First-principles data

PtCu<sub>2</sub> (space group P-3m1) by PET-OMat-S (machine-learned potential) => G<sub>H</sub> 70.01 GPa, Young's modulus (Voigt–Reuss–Hill average) 185.4 GPa, C11 305.3 GPa, C12 125.9 GPa, C13 109.4 GPa, C33 282.8 GPa
FeTiN (space group P4/nmm) by SevenNet-l3i5 (machine-learned potential) => G<sub>H</sub> 109.1 GPa, Young's modulus (Voigt–Reuss–Hill average) 274.5 GPa, C11 387.2 GPa, C12 188.2 GPa, C13 109.4 GPa, C33 218.7 GPa
MnPdCoFe<sub>3</sub> (space group P3m1) by PET-OMat-S (machine-learned potential) => G<sub>H</sub> 52.99 GPa, Young's modulus (Voigt–Reuss–Hill average) 139.7 GPa, C11 231.2 GPa, C12 96.55 GPa, C13 71.14 GPa, C33 214.1 GPa
BeHg3STe3 (space group Amm2) by PET-OMat-S (machine-learned potential) => G<sub>H</sub> 16.89 GPa, Young's modulus (Voigt–Reuss–Hill average) 44.58 GPa, Voigt-Reuss-Hill Poisson ratio ν<sub>VRH</sub> 0.319, polycrystalline P-wave velocity 3.015 km/s, transverse elastic wave velocity in the polycrystal 1.554 km/s, θ<sub>D</sub> from the mean sound velocity 165.9 K
Ta<sub>5</sub>HfSi<sub>4</sub> (space group P4/m) by PET-OMat-S (machine-learned potential) => G<sub>H</sub> 108.1 GPa, Young's modulus (Voigt–Reuss–Hill average) 273.8 GPa, C11 335.7 GPa, C12 117.8 GPa, C13 137.5 GPa, C33 303.6 GPa
InGaMgO4 (space group R3m) by PBEsol+D3 => G<sub>H</sub> 57.34 GPa, Young's modulus (Voigt–Reuss–Hill average) 153.0 GPa, C11 231.5 GPa, C12 133.7 GPa, C13 106.0 GPa
Ni<sub>2</sub>ZnBr<sub>6</sub> (space group P-31m) by rVV10 => G<sub>H</sub> 13.31 GPa, Young's modulus (Voigt–Reuss–Hill average) 34.49 GPa, C11 76.19 GPa, C12 25.81 GPa, C13 12.31 GPa, C33 30.80 GPa
InAlCo<sub>4</sub>Zr<sub>4</sub> (space group C2/m) by MACE-MPA-0 (machine-learned potential) => G<sub>H</sub> 37.02 GPa, Young's modulus (Voigt–Reuss–Hill average) 101.6 GPa, Voigt-Reuss-Hill Poisson ratio ν<sub>VRH</sub> 0.372, polycrystalline P-wave velocity 4.947 km/s, transverse elastic wave velocity in the polycrystal 2.236 km/s, θ<sub>D</sub> from the mean sound velocity 294.0 K